Calculated properties

VMo (space group Pm-3m)
functional: LAK
ΔHf: -0.11 eV per atom